Co2Cu2Al3 [C2/m] by PBEsol+DMFT -> maximum dynamically screened moment of a d shell in the paramagnetic state 0.286 Bohr magnetons, maximum equal-time d-shell moment 1.382 Bohr magnetons, mass enhancement factor 1.484